Calculated properties

At the HSE06 on r2SCAN geometries level, a Zn atom (bonded to 4 O; 2.29 Å from the defect) at interstitial H (charge +1; as a hydroxyl; nearest metals Zn at 2.3 Å, Zn at 2.3 Å, Zn at 2.4 Å, Zn at 2.6 Å and Zn at 2.9 Å) in amorphous Ga-Zn-O with Ga:Zn = 1:5 (remark: such values missed their lab check; a learned potential made the glass) shows a ⁶⁷Zn NMR quadrupolar coupling parameter C_Q of -16.2 MHz. At the r2SCAN meta-GGA level, a Si atom occupying an As lattice site next to a Sn atom occupying a Ga lattice site in GaAs (gallium(III) arsenide) (charge 0, C3v symmetry, local vibrational mode: the 2nd highest of 2, mainly a stretch of Sn-Si) shows a ²⁸Si→³⁰Si isotope shift of the harmonic frequency for the defect's Si atom of -10.3 1/cm. At the r2SCAN ΔSCF on r2SCAN+rVV10 geometries level, a Si atom (in C4H13N2Si; bonded to H and 2 N, and to O of the surface) of the adsorbed product of the step SiH(NMe2)3 → SiH(NMe2)2* + NMe2* on bare wurtzite ZnO(10-10) (coverage 0.75 per nm²) (remark: its lab check passed, but had no case like this; the product may have lower forms) shows a BE(Si 2p3/2) relative to E_vac of the surface prior to adsorption (single-line experimental calibration) of 107.21 eV. According to r2SCAN meta-GGA, substitutional niobium on an tantalum site in a-Ru37Ta37N26 (average over sites) (remark: not checked against measurements; a learned potential made the glass; only 2 sites gave a value; sites were chosen for an easy hop of the host's atom) has a binding energy to a neighboring Ta vacancy (positive = attractive) of -0.06 eV, an energy barrier for hopping into an adjacent Ta vacancy of 1.41 eV and a ΔQ relative to Ta self-diffusion (ΔEm − Eb, vacancy mechanism, Eb > 0 for attraction) of -0.03 eV. At the PBEsol on HSE06 geometries level, a Ti atom occupying a Hf lattice site next to H at an interstitial site in o-hafnium dioxide [#29] (charge +2, spin 1/2, about C1 symmetry, nucleus: O with 3 Hf at 2.01 to 2.20 Å, 4.97 Å from the atom with the most spin) (remark: the electron may be partly the host's own) shows an isotropic part of the ¹⁷O hyperfine tensor of -2.79 MHz, an axial component of the ¹⁷O hyperfine tensor, (A∥ − A_iso)/2 of -5.25 MHz, a ¹⁷O CQ of 1.58 MHz and a Voronoi spin population of the atom of 0.033 electrons. According to rev-vdW-DF2, the reaction Si3H8* → SiH3SiHSiH3* + H* on Si-terminated PtSi(011) (axes b < a < c) precovered with 3.8 CH2CHCH2 per nm² (supercell area of 1.58 nm²) has a breaking Si-H bond distance at the TS of 1.73 angstrom, a magnitude of the TS imaginary frequency with the slab atoms held fixed of 258 1/cm, a transition-state net Bader charge of the adsorbate of 0.06 e and a change in forward activation energy on including zero-point energy of -0.03 eV. According to HSE06-D3(BJ)//r2SCAN+rVV10 with a ωB97M-V cluster correction, the etch step (*Ge)2(*GeH)GeH + HF(g) + H2O(g) → (*Ge)2GeHF + *GeH2 + H2O(g) (HF breaking the Ge-Ge dimer bond, with H2O as the proton's relay) on hydrogen-passivated Ge(100)-2×1 surface with one hydrogen atom on each dimer atom (cell area 1.28 nm²) (remark: r2SCAN+rVV10 missed its lab check on barriers) has an activation energy from the adsorbed state of 1.64 eV. At the DD-PBE0 on HSE06 geometries level, a Pt atom occupying a Zr lattice site in monoclinic zirconium oxide [#14] (charge +2, spin 1, about C1 symmetry, nucleus: Zr with 7 O at 2.06 to 2.26 Å, 4.33 Å from the atom with the most spin) (remark: hardly checked against measurements for such a metal; a lower, rearranged state exists; the isotropic part lacks core polarization) shows a Zr-91 spin-dipolar hyperfine constant A_dip (A∥ = A_iso + 2A_dip) of -1.17 MHz. According to HSE06 hybrid DFT, a substitutional Se dopant next to Ni at an interstitial site in Si (elemental silicon) (charge +1, spin 1/2, about Cs symmetry, nucleus: Si with 3 Si at 2.33 to 2.35 Å and 1 Se at 2.46 Å, 4.14 Å from the atom with the most spin) (remark: probably depends on the cell's size) has a Voronoi spin population of the atom of 0.098 electrons, a local s-channel spin population (PAW-sphere projection) of 0.003 electrons and an integrated p spin density inside the atomic PAW sphere of 0.034 electrons. At the HSE06 on r2SCAN geometries level, an O atom (bonded to 2 In, 1 Ga and 1 Zn; 3.30 Å from the defect) at two interstitial H from a split H2 (charge 0; as one H on metal and a hydroxyl; the metals nearest to either H are In at 1.7 Å, Zn at 2.5 Å, Ga at 2.6 Å, In at 2.6 Å and Ga at 3.0 Å) in non-crystalline In–Ga–Zn oxide with [In]:[Ga]:[Zn] = 2:1:1 (remark: such values missed their lab check; a learned potential made the glass; the structure isn't a minimum in HSE06) shows an oxygen-17 quadrupolar coupling C_Q of -1.09 MHz. According to HSE06 hybrid DFT, a Sc atom occupying a Hf lattice site next to a Ta atom occupying a Hf lattice site in ordered Hf0.5Zr0.5O2 [#7] (polar orthorhombic phase, Hf and Zr in alternate (001) planes, charge +1, spin 1/2, about C1 symmetry, nucleus: Zr with 7 O at 2.02 to 2.27 Å, 2.27 Å from the atom with the most spin) (remark: the isotropic part is numerically unsure by about 3 MHz; the isotropic part lacks core polarization) has an A(⁹¹Zr) principal value (smallest in magnitude) of 7.03 MHz, a ⁹¹Zr principal hyperfine coupling constant of intermediate magnitude of 7.67 MHz and a largest-magnitude principal value of the ⁹¹Zr hyperfine tensor of 8.40 MHz. According to rev-vdW-DF2, an ordered monolayer of the thiol C8H18S (R-SH → RS* + ½ H2, R = octyl) on Cu(110) (clean surface) (4.46 molecules/nm², 2 per cell) (remark: not checked against measurements) has a work function of the bare surface of 4.72 eV. According to r2SCAN meta-GGA, an O atom (bonded to 2 In, 1 Ga and 1 Zn; to 2 In and 1 Ga without the defect; 3.68 Å from the defect) at interstitial H (charge -1; as a hydroxyl; nearest metals Ga at 2.3 Å, Zn at 2.4 Å, In at 2.9 Å, Zn at 3.1 Å and In at 3.3 Å) in non-crystalline In–Ga–Zn oxide with [In]:[Ga]:[Zn] = 2:1:2 (remark: such values missed their lab check; a learned potential made the glass; the structure isn't a minimum in HSE06; metals trap two of the electrons, and in HSE06 such forms are almost never as stable as charge +1; includes a lasting rearrangement of the glass) has an oxygen-17 quadrupolar coupling C_Q of 3.21 MHz and an asymmetry parameter of the nuclear quadrupole interaction of 0.58. At the TASK level, a missing O atom near the interface of noncrystalline SiO2 with the β-Ga2O3(010) surface (interface 1, depth 3.1 Å into a-SiO2, 2 silicon neighbors) (remark: one site in one model; shallow levels aren't counted; a nearby site is lower; a lower state of another sort isn't counted) shows an equilibrium charge state for EF at EV of β-Ga2O3 of 2 e and an equilibrium charge state for EF at EC of β-Ga2O3 of 0.00 e. According to HSE06 on r2SCAN geometries, a Ga atom (bonded to 5 O; to 4 O without the defect; 3.79 Å from the defect) at interstitial H (charge -1; as H on metal; nearest metals Ga at 1.5 Å, Zn at 2.1 Å, Ga at 2.7 Å, Zn at 2.9 Å and Ga at 3.1 Å) in amorphous Ga-Zn-O with Ga:Zn = 1:1 (remark: such values missed their lab check; a learned potential made the glass; usually not the lowest form at this charge) has a NQCC C_Q for Ga-71 of -6.5 MHz. At the r2SCAN meta-GGA level, a Ga atom (bonded to 5 O; 3.58 Å from the defect) at an O vacancy (charge +2; the missing O was bonded to 3 Ga; nearest metals Ga at 1.9 Å, Ga at 1.9 Å, Ga at 2.0 Å, Ga at 3.1 Å and Ga at 3.2 Å) in glassy Ga2O3 (remark: such values missed their lab check; a learned potential made the glass) shows a NQCC C_Q for Ga-71 of -17.1 MHz and an asymmetry parameter of the nuclear quadrupole interaction of 0.63. According to PBE0-D3(BJ) on r2SCAN+rVV10 geometries, the reaction Al-O + HCl → Al-Cl + H-O of one molecule with one Al-O bond in Al3O3N with an amorphous structure (one reaction site chosen for its low-lying saddle point, scissile bond 1.81 Å, target Al with a first shell of 4 O and 1 N, leaving O shared by 3 Al at 102° and 130° to the scissile bond) (remark: a learned potential made the glass) has a calculated zone-center band gap of the bare supercell before adding the molecule of 5.61 eV. At the PBEsol ΔSCF on r2SCAN geometries level, an In atom occupying a Ga lattice site in GaP (gallium(III) phosphide) (charge 0, atom: Ga with 4 P at 2.35 to 2.36 Å, 3.9 Å from the defect) (remark: such values missed their lab check, which had only other elements; one k-point can split like atoms by about 0.3 eV) shows a Ga 2p binding energy shift with respect to the pristine bulk of 0.00 eV. According to r2SCAN with HSE06 band edges, Ni at an interstitial site in Y3Al5O12 garnet (Δμi = 0 for all elements, relative to the elemental phases) (remark: a lower state may be missing; not checked against measurements) has a formation energy ΔEf with the Fermi level at the center of the bandgap of 4.06 eV and a stable charge state q at midgap EF of 1 e. At the r2SCAN meta-GGA level, a Hf atom occupying an In lattice site next to a missing Ga atom in monoclinic InGaZnO4 (indium gallium zinc oxide) [#10] (ordered-cation cell, In site, coordination number 6 (O), d_avg = 2.19 Å, M = 1 μB (q = +1), M = 2 μB (q = 0), metastable at q = +1) (remark: may be a broken-symmetry spin state; one charge is never the lowest (negative U); one charge would lose its carrier to a band; such values missed their lab check) shows a 1D effective phonon energy ħΩ, charge +1, +1/0 CCD of 18 meV, a reorganisation energy λ for q = 0, starting at the q = +1 equilibrium geometry of 0.34 eV, an electron–phonon coupling strength (Huang–Rhys factor) in charge state 0, from the geometry of charge state +1 of 6.7, a 1D effective phonon energy ħΩ, charge 0, +1/0 CCD of 25 meV and a full width at half maximum of the emission band at 0 K for electron capture at charge +1 of 0.34 eV. According to ωB97M-V//ωB97X-D3(BJ), the gas-phase ligand-exchange reaction TiF4 + In(CH3)3 → Ti(CH3)F3 + In(CH3)2F has an Eckart tunnelling factor κ at 100 °C for the highest TS of 1, an Eckart tunnelling factor κ at 200 °C for the highest TS of 1, an Eckart tunnelling factor κ at 300 °C for the highest TS of 1 and an Eckart tunnelling factor κ at 400 °C for the highest TS of 1. According to LAK on r2SCAN geometries, a Zn atom (bonded to 4 O; 3.93 Å from the defect) at an O vacancy (charge +2; the missing O was bonded to 1 Ga and 3 Zn; nearest metals Ga at 1.8 Å, Zn at 2.2 Å, Zn at 2.3 Å, Zn at 2.3 Å and Zn at 3.1 Å) in amorphous Ga-Zn-O with Ga:Zn = 1:2 (remark: such values missed their lab check; a learned potential made the glass) has a ⁶⁷Zn NMR quadrupolar coupling parameter C_Q of 16.2 MHz. At the DD-PBE0 on HSE06 geometries level, a Sc atom occupying an Al lattice site next to a missing N atom in AlN (aluminium nitride) (charge -2, spin 1/2, about C1 symmetry, nucleus: Al with 4 N at 1.85 to 1.90 Å, 5.28 Å from the atom with the most spin) (remark: the isotropic part lacks core polarization) shows a ²⁷Al isotropic hyperfine coupling constant of 26.0 MHz and a b(²⁷Al) = (A∥ − A_iso)/2 of 1.49 MHz. According to r2SCAN meta-GGA, antimony on Si sites in the tetragonal MoSi2(110) / Ta-terminated WC-type TaN(0001) coincidence interface (interfacial solute density of one atom per 0.71 nm², 4:9 surface cells in coincidence at 0.1°, TaN side strained by 2.8% and 2.5%) (remark: not checked against measurements; an idealized interface, with no sites tried inside the TaN; the host has moments that may be an artifact; the conductor would break within itself first) has an energy of segregation to the TaN free surface created by fracture, from a substitutional site in bulk MoSi2 (negative if exothermic) of -3.63 eV. According to r2SCAN meta-GGA, a Ga atom (bonded to 6 O; to 4 O without the defect; 2.60 Å from the defect) at interstitial H (charge -1; as a hydroxyl; nearest metals Zn at 2.3 Å, Zn at 2.4 Å, In at 2.6 Å, Ga at 2.6 Å and Ga at 2.7 Å) in non-crystalline In–Ga–Zn oxide with [In]:[Ga]:[Zn] = 2:3:1 (remark: such values missed their lab check; a learned potential made the glass; metals trap two of the electrons, and in HSE06 such forms are almost never as stable as charge +1; includes a lasting rearrangement of the glass) has a NQCC C_Q for Ga-71 of -8.9 MHz and an asymmetry parameter of the nuclear quadrupole interaction of 0.49. According to ωB97M-V/SMD//B3LYP-D4, the Si–O cleavage reaction Si(CH3)(OH)2–OSi(OH)3 + F⁻ + NH4⁺ in water (cluster model of low-k OSG) (3 additional explicit water molecules, 1 M preassociated etchant, associative pathway) (remark: this method missed its lab check) has an in vacuo electronic energy contribution to the free energy of activation at 25 °C of -46.5 kJ/mol, a continuum solvation contribution to the Gibbs energy of activation at 25 °C of 24.6 kJ/mol, a zero-point component ΔE_ZPE of the Gibbs activation energy at 25 °C of 17.6 kJ/mol, a thermal enthalpy component of the free energy barrier at 25 °C of -5.7 kJ/mol and a −TΔS contribution to ΔG‡ at 25 °C of 68.3 kJ/mol. According to DFT (PBEsol), Ni36Al54C10 as a non-crystalline solid (melt-and-quench method) (remark: some light atoms bonded to each other; not fully relaxed; a learned potential made the glass) has a typical distance from C to the nearest atom of the same element of 2.74 angstrom, a C-to-closest-Ni separation (typ.) of 1.99 angstrom, a C-to-closest-Al separation (typ.) of 2.02 angstrom, a typical distance from Ni to the nearest atom of the same element of 2.53 angstrom, a Ni-to-closest-Al separation (typ.) of 2.36 angstrom and a typical distance from Al to the nearest atom of the same element of 2.66 angstrom. According to ωB97X-D3(BJ), gaseous SbCl2(OiPr) (name: dichloro(isopropoxo)antimony) has a zero-point energy correction of 2.760 eV. According to rev-vdW-DF2, the reaction AlH3(N(CH3)3)* → AlH3* + N(CH3)3* on Al-terminated Al3Ta(110) precovered with 17.2 Al per nm² (1.4 nm² cell) (remark: this method missed its lab check on clean surfaces' barriers) has an activation barrier relative to the adsorbed reactant of 0.80 eV, a saddle-point energy with respect to the gaseous reactant of 0.02 eV and a transition-state destabilization relative to the clean surface, both energies referenced to the gas (positive = less stable) of 1.04 eV. According to r2SCAN+rVV10//rev-vdW-DF2, the reaction TiCpCl3(g) + 3 Al(C2H5)3(g) → TiAl(s) + AlCp(g) + AlCl3(g) + 9 C2H4(g) + 9/2 H2(g) (remark: this method missed its lab check, putting depositions too far uphill) has an E_elec(products) − E_elec(reactants) of 11.04 eV, a ΔG at 200 °C with each gas at 1 bar of 2.60 eV, a ΔG at 300 °C with each gas at 1 bar of 1.13 eV and a ΔG at 400 °C with each gas at 1 bar of -0.34 eV. According to HSE06 hybrid DFT, a Pt atom occupying an Al lattice site in monoclinic ordered In0.125Al0.875N [#8] (alloy with ordered site occupancy, 2a crystallographic site with 4 adjacent nitrogen atoms, 1.91 Å away on average) has a r_min(Pt–N), charge state q = -1 of 2.13 angstrom, a Pt off-site displacement, q = -1 of 0.14 angstrom, a r_min(Pt–N), charge state q = -2 of 2.06 angstrom, a Pt off-site displacement, q = -2 of 0.48 angstrom, a r_min(Pt–N), charge state q = -3 of 2.08 angstrom and a Pt off-site displacement, q = -3 of 0.71 angstrom. At the RPBE level, Si-site P at the coincidence heterointerface of CoSi2(111) (Si termination) with Ti(0001) (0.86 nm² of interface per solute atom, supercell with 7:12 surface cells, rotation angle 10.9°, in-plane strains in Ti of -2.2% and -2.2%) (remark: the same calculation in r2SCAN missed its lab check; an idealized interface, with no sites tried inside the Ti; the partner has distorted; the fracture surfaces are metastable; the interface was relaxed in a higher electronic state; the conductor would break within itself first) shows a Rice-Wang ΔW_sep per solute, solute retained on the cleaved Ti surface (< 0 embrittling) of -0.39 eV.